Calculated properties

compound, symmetry, case, functional, surface energy [J m⁻²]
CaCu2GaGe, Imm2, "(100) surface, 12.0 Å film", DFT (r2SCAN), 1.1